First-principles data

Calculations on a Zn substitutional on Ga in Sc$_{4}$PdAu$_{2}$Ga [R$\bar{3}$m] (1 in 4) with OFR2 yield a N(E) within ~0.4 eV of E$_{F}$ of 0.693 states/eV per atom.

With HSE06@PBE, we obtain for a sheet of InGaS2 [P63mc] (2 layers) (remark: doubtful) an ionization potential (IP) of 6.8 eV.

Calculations on the (110) surface of Pb4CdS5 [I4] (6.5 Å film) with DFT (r2SCAN) yield a surface energy of 0.2 J/m2.

Calculations on PdGeSe$_{3}$ [C2/m] with hybrid DFT (HSE06) yield a median energy of optical excitations of 4.420 eV.